Computed values

When cubic Mn-Ru compound Mn3Ru (Fm-3m) is calculated with r2SCAN+DMFT at 600 K with a fixed double counting, paramagnetic, with an assumed rate for phonons, the DMFT thermopower in the paramagnetic state at 600 K is -5 μV K⁻¹.
When rhombohedral iron gallium silicide (Fe5Ga2Si) (R-3m) (double counting: fixed, bands: r2scan, kelvin: 600) is calculated with r2SCAN+DMFT at 600 K with a fixed double counting, paramagnetic, with an assumed rate for phonons (remark: sensitive to the assumed scattering), the DMFT thermopower in the paramagnetic state at 600 K is 29 μV K⁻¹.